DFT results

layered hexagonal GaN alloyed with Ca and Zr (16.7% and 16.7% of the cation sublattice, respectively), flat layers imposed, fully relaxed Ga₃₂Ca₈Zr₈N₄₈ supercell, one special quasi-random structure by PBEsol (remark: not checked against measurements) -> energy relative to the wurtzite phase 213.0 meV per formula unit
amorphous multicomponent oxide with In, Ga and Zn cations in a mole ratio of 5:1:3, O atom (bonded to 4 In; 3.94 Å from the defect) at interstitial H (charge -1; as a hydroxyl; nearest metals Zn at 2.4 Å, In at 2.6 Å, In at 2.7 Å, In at 2.7 Å and In at 2.8 Å) by r2SCAN (remark: such values missed their lab check; a learned potential made the glass; it may ionize in a larger cell; metals trap two of the electrons, and in HSE06 such forms are almost never as stable as charge +1) -> quadrupole coupling C_Q of ¹⁷O 0.51 MHz, field-gradient asymmetry η 0.88